Calculated properties

Crystal  System  Functional  Remark  Result
amorphous In-Ga-Zn oxide (In:Ga:Zn = 3:1:2)  Ga atom (with a share of the trapped electrons; neighbours O at 1.87, 1.88 and 1.98 Å; nearest metal In at 2.64 Å; 1.83 Å from the defect) at an O vacancy (charge 0; the missing O was bonded to 2 In, 1 Ga and 1 Zn; nearest metals In at 1.7 Å, Ga at 1.8 Å, In at 2.7 Å, Zn at 2.7 Å and Ga at 3.6 Å)  r²SCAN  such values missed their lab check; a learned potential made the glass  quadrupole coupling C_Q of ⁷¹Ga -20.3 MHz; field-gradient asymmetry η 0.48
reaction Al(CH3CH(CH2)CH3)2(Cp)* → Al(CH3CH(CH2)CH3)(Cp)* + CH3CH(CH2)CH3* on Al-terminated NiAl(100)  -  harmonic transition-state theory on r2SCAN+rVV10//rev-vdW-DF2  the same calculation in rev-vdW-DF2 missed its lab check on barriers  log10 of the reaction probability per collision from the gas (300 °C) 0.0